{"compound": "Hf3TiS8", "space_group": "I-42m", "method": "LDA", "remark": "doubtful: it includes the strain energy of another functional's geometry", "E_f [eV atom⁻¹]": -1.42}